Simulation summary

| crystal | space group | system | method | remark | result |
|---|---|---|---|---|---|
| amorphous oxide of Ga and Zn in the atomic ratio 5:1 | - | Ga atom (neighbours O at 1.82, 1.83 and 1.89 Å; nearest metal Ga at 2.66 Å; 4.67 Å from the defect) with the most spin in its sphere at an O vacancy holding one H (charge 0; as H on metal; the missing O was bonded to 2 Ga and 2 Zn; nearest metals Zn at 1.8 Å, Ga at 1.9 Å, Zn at 2.2 Å, Ga at 2.3 Å and Ga at 3.2 Å) | LAK on r2SCAN geometries | not checked against measurements; a learned potential made the glass; the isotropic part lacks core polarization; this form is never the stable one in HSE06 | isotropic ⁶⁹Ga hyperfine coupling 1617 MHz; principal ⁶⁹Ga hyperfine value (smallest in size) 1538 MHz; principal ⁶⁹Ga hyperfine value (middle in size) 1543 MHz; principal ⁶⁹Ga hyperfine value (largest in size) 1769 MHz |
| β-Si₃N₄ | - | Hf-Mg pair (Hf_Si–Mg_Si), q = 0, point group C1 | r²SCAN | - | mean distance from Mg to 3 N neighbours (for the defect's Mg) 1.916 Å; net spin moment 0 μB |
| beta-Ga2O3 | C2/m | K on Ga's site, on the 4i site with 6 O neighbours at a mean 2.00 Å | HSE06 | a lower state may be missing; a further charge may be stable | lowest stable charge -2 e |
| H-terminated Si(100)-(2×1) (one H per dimer atom) | - | band of the antisymmetric C-H stretch of CH2 bonded to C and Si (mixed with the antisymmetric C-H stretch of CH2 bonded to two C; one mode per cell) at the reacting site after the step Si-H* + Si(nPr)(OMe)3 → Si-Si(nPr)(OMe)2* + MeOH, slab model with a cell area of 1.2 nm² | rev-vdW-DF2 | the product may have lower forms | harmonic wavenumber 2959 cm-1 |
| clean W(110) | - | reaction HfCl4 → HfCl3* + Cl* at a full inhibitor layer of benzaldehyde (bound by benzaldehyde → C7H5O* + ½ H2; 2.0 per nm²), less one molecule per cell,, 1.48 nm² periodic slab model | optB88-vdW//r2SCAN+rVV10 | not checked against measurements | transition-state energy (relative to the separated reactants) -2.52 eV; activation barrier (from the adsorbed state) 0.11 eV; shift of the transition-state energy by the inhibitor (inhibited less uninhibited surface, each at its best site) -0.08 eV; reaction energy (from the separated reactants to the adsorbed products) -2.59 eV |
| underdense amorphous InGaZnO₄ of density 5.53 g/cm³ | - | Ga atom (bonded to 4 O at 1.81 to 1.86 Å) (the highest in coupling of 3 such), pristine, quenched model 1 | HSE06 on r2SCAN geometries | such values missed their lab check; a learned potential made the glass | quadrupole coupling C_Q of ⁷¹Ga 13.2 MHz |
| amorphous In-Zn oxide (In:Zn = 2:1) | - | O atom (bonded to 2 In and 1 Zn; to 3 In and 1 Zn without the defect; 2.67 Å from the defect) at an O vacancy holding one H (charge -1; as H on metal; the missing O was bonded to 3 In; nearest metals In at 2.0 Å, In at 2.0 Å, In at 2.2 Å, In at 3.3 Å and In at 3.8 Å) | HSE06 on r2SCAN geometries | such values missed their lab check; a learned potential made the glass; the structure isn't a minimum in HSE06; it may ionize in a larger cell; metals trap two of the electrons, and in HSE06 such forms are almost never as stable as charge +1; includes a lasting rearrangement of the glass | quadrupole coupling C_Q of ¹⁷O -3.11 MHz |
| one Cu atom on a free-standing 1H-MoTe₂ monolayer with a top-bottom Te vacancy pair at the closest possible separation | - | landing site, 61 atoms in the sheet supercell | r2SCAN+rVV10 | - | highest filled level relative to the vacuum (on the atom's side) -4.59 eV; lowest empty level relative to the vacuum (on the atom's side) -4.00 eV |
| clean Cu(111) | - | tetrakis(dimethylamido)hafnium adsorbed on a full inhibitor layer of pyrrole (bound by pyrrole → C4H4N* + ½ H2; 4.0 per nm²), less one molecule per cell,, 1.48 nm² supercell, gas pressure 10 Pa | transition-state theory on optB88-vdW//r2SCAN+rVV10 | not checked against measurements; the inhibitors move aside, over an unknown barrier; with estimated vibrations | log10 of the equilibrium fractional coverage by the intact molecule, ignoring reactions (250 °C) -6.2 |
| surface reaction CHNH₂_ads → NH₂_ads + CH_ads over Mo(110) | - | - | harmonic transition-state theory on RPBE//rev-vdW-DF2 | - | log10 of the forward rate constant in s⁻¹ (200 °C) 7.8; log10 of the forward rate constant in s⁻¹ (300 °C) 8.9; log10 of the forward rate constant in s⁻¹ (400 °C) 9.6; log10 of the backward rate constant in s⁻¹ (300 °C, per site at unit coverages) -3.8 |
| Ru(0001)/a-TiN/Ru(0001) sandwich with a roughly 5 Å melt-quenched TiN layer between hcp Ru electrodes | - | best of 3 small samples by total energy, bottom/middle/top order, close-packed rows ∥ close-packed rows | r²SCAN | this method missed its lab check; a learned potential made the glass; the film has reacted with the leads | rigid work of separation (at the weakest rigid cut) 4.25 J/m²; relaxed work of separation (at the weakest rigid cut) 3.19 J/m²; rigid work of separation (between the lower Ru and the TiN) 4.25 J/m²; rigid work of separation (between the TiN and the upper Ru) 4.74 J/m² |
| NiAl | Pm-3m | P trapped at a vacancy of Ni, P next to 8 Al and 6 Ni | r²SCAN | not checked against measurements | binding energy of interstitial P to the vacancy (positive if they attract, without zero-point energy) 3.16 eV; binding energy of interstitial P to the vacancy (positive if they attract, with zero-point energy) 3.19 eV |
| α-quartz SiO2 | P3221 | interstitial K, net spin 1 μB at charge 0 and 0 μB at charge -1, in a metastable form at charge 0 | r2SCAN + one-dimensional multiphonon theory with HSE06 coupling | one charge is never the lowest (negative U); near or past the s-wave limit, so it only shows fast capture; depends on where the coupling is taken; such values missed their lab check badly, and real capture can be far faster | direct multiphonon capture cross-section at 300 K (electron capture at charge 0) 2.6e-13 cm² |
| Bi adatom on a free-standing 1H-MoSe₂ monolayer containing a single top-layer Se vacancy | - | - | r2SCAN+rVV10 | this method missed its lab check | binding energy (at its deepest site, against the free atom, positive if bound) 3.12 eV; energy relative to bulk Bi (at its deepest site) -0.58 eV; energy relative to an adatom on the pristine sheet (at its deepest site) -2.79 eV |
| P21/c-phase Hf₀.₅Zr₀.₅O₂ with 3.12% of cation sites Al, 3.12% of cation sites Ga and 1.56% of O sites vacant to compensate charge | - | σ = 0, single SQS configuration, Hf₁₅Zr₁₅AlGaO₆₃ | PBEsol | not checked against measurements | shortest edge of the pseudocubic cell 5.109 Å; middle edge of the pseudocubic cell 5.157 Å; longest edge of the pseudocubic cell 5.287 Å |
| gas-phase dissociation tBuBr⁻ (in loosely held pieces) → CH3CBrCH3⁻ + CH3 | - | parent molecule: tert-butyl bromide | ωB97M-V//ωB97X-D3(BJ) | not checked against measurements | dissociation energy at 0 K 3.63 eV |
| originally adsorbate-free amorphous Al₂O₃ following an uptake of 9.9 HF per nm² | - | removal of one surface atom as H2O(g), in-plane supercell area: 1.11 nm2 | RPBE//r2SCAN+rVV10 | not checked against measurements; a rebuilt layer, which a real surface needn't reach; an upper bound; one patch of a glass that a learned potential made; the slab may be too thin | removal energy (at the easiest site found, with any ligands taken from the surface) 0.27 eV |
| F_i defect in amorphous In-Ga oxide, cation ratio In:Ga = 1:2 | - | mean over 3 sites with 2 In + 1 Ga around the defect's anion, Fermi level at the conduction band minimum, against ½F2 | HSE06 | a learned potential made the glass; not checked against measurements | formation energy (charge -1) -3.19 eV |
| near-interface regular Al–O bond, a-Al₂O₃ on a-InGaZnO₄ | - | 0.3 Å into the amorphous InGaZnO4 from interface 1, total charge 0, reaction: among the atoms of Al-O + HF, a step that breaks In-O, In-O, In-O, In-O, In-O, O-Al and O-H and forms In-F, In-O, In-O, In-O, In-O, O-Al and O-H | RPBE + transition-state theory with a kT/h prefactor | one path at one site in one model; a more direct path may be much lower; may include a change elsewhere in the stack; not checked against measurements | log10 of the zero-point-corrected forward rate per second (at 125 °C) -6.9; log10 of the zero-point-corrected forward rate per second (at 400 °C) 1.4; log10 of the zero-point-corrected reverse rate per second (at 125 °C) -4.2; log10 of the zero-point-corrected reverse rate per second (at 400 °C) 3.0 |
| monoclinic ZrO₂ | P2₁/c | Pd dopant on a Zr site, minimum-energy configuration at every charge state | HSE06 | the supercell may bias an open shell's anisotropy; not checked against measurements | transition level above the valence band top at a hydrostatic volume change of -1.5% (-1/-2) 2.399 eV; transition level above the valence band top at a hydrostatic volume change of +1.5% (-1/-2) 2.319 eV; transition level above the valence band top at -2% biaxial strain in the (001) plane (-1/-2) 2.795 eV; transition level above the valence band top at +2% biaxial strain in the (001) plane (-1/-2) 2.100 eV; transition level above the valence band top at -1% strain under uniaxial stress along [100] (-1/-2) 2.372 eV; transition level above the valence band top at +1% strain under uniaxial stress along [100] (-1/-2) 2.351 eV |
| gas-phase dissociation CuCp(C2H4)⁻ (rearranged) → CuCp⁻ + C2H4 | - | - | ωB97M-V//ωB97X-D3(BJ) | not checked against measurements; a structure keeps a stray imaginary mode; the ion is at best metastable; a dipole-bound anion wouldn't show in this basis | dissociation energy at 0 K 0.70 eV |
| gaseous Rh(O)H2⁻ | - | singlet, anion of: dihydridooxorhodium | ωB97X-D3(BJ) | - | harmonic wavenumber (mode 1 of 6 in ascending order) 551 cm-1; harmonic wavenumber (mode 2 of 6 in ascending order) 558 cm-1; harmonic wavenumber (mode 3 of 6 in ascending order) 685 cm-1; harmonic wavenumber (mode 4 of 6 in ascending order) 864 cm-1; harmonic wavenumber (mode 5 of 6 in ascending order) 2007 cm-1; harmonic wavenumber (mode 6 of 6 in ascending order) 2060 cm-1 |
| V_N defect in the interface region of Si₃N₄ on Si(001) | - | 3.7 Å into the amorphous Si3N4 from interface 1, total charge +1, reaction: the N vacancy + H2 → 2 H on its cations | HSE06 | one path at one site in one model; a route with other bond changes is lower; not checked against measurements | forward barrier 1.70 eV; reverse barrier 2.63 eV |
| acac-covered Ru(101̄5) | - | 1.35 nm² cell, acac: acetylacetonate | rev-vdW-DF2 | a forced packing, past saturation | work function (5.2 per nm²) 4.64 eV; mean Bader charge per adsorbate (5.2 per nm²) -0.57 e |